## MoFe2Ru3 (R-3m)
r²SCAN results
rigidity modulus: 101 GPa
elastic modulus: 265 GPa

## hexagonal barium strontium copper selenide Ba3SrCu2Se4 (P6322, #182)
r²SCAN results
average volume per atom: 29.2 Å^3/atom

## orthorhombic bismuth ruthenium oxide Bi2RuO7 (Ima2, #46)
r²SCAN+rVV10 results
net spin moment: 0.00 μ_B/atom

## triclinic chromium molybdenum oxide CrMoO5 (P-1, #2)
r²SCAN+rVV10 results
average volume per atom: 13.2 Å^3/atom

## orthorhombic GeTaO4 (Imma, #74)
r²SCAN results
enthalpy of formation: -2.43 eV per atom

## W2Mo6OsC9 (P-62m)
r²SCAN results
net spin moment: 0.00 μ_B/atom

## orthorhombic tungsten iron cobalt phosphide WFe2CoP2 (Pmn21, #31)
r²SCAN results
rigidity modulus: 102 GPa
elastic modulus: 267 GPa

## ThZr3Pt4 (Cm)
r²SCAN results
enthalpy of formation: -1.19 eV per atom